We ran DFT-HSE06 on W2C [P-31m] and found that its density of electronic states g(E) within roughly 0.2 eV on either side of the Fermi level is 0.465 states/eV per atom.

We ran r²SCAN-L on Ni3AuIn4 [Im-3m, cubic] and found that its density of electronic states g(E) within roughly 0.2 eV on either side of the Fermi level is 0.387 states/eV per atom.

When Y2RuNi [P4/mmm, tetragonal] is calculated with DFT-HSE06, the density of electronic states g(E) within roughly 0.2 eV on either side of the Fermi level is 0.322 states/eV per atom, the isotropic shear modulus μ (Hill approximation) is 50.47 GPa, the polycrystalline Young's modulus (Hill) is 129.9 GPa, the C11 is 203.9 GPa, the C12 is 49.35 GPa and the C13 is 57.24 GPa.

When LaScTe [P4/nmm, tetragonal] is calculated with DFT-r2SCAN (remark: doubtful: the average over energy may be far from the value at the Fermi level itself, and can even change the other way), the density of electronic states g(E) within roughly 0.2 eV on either side of the Fermi level is 0.826 states/eV per atom.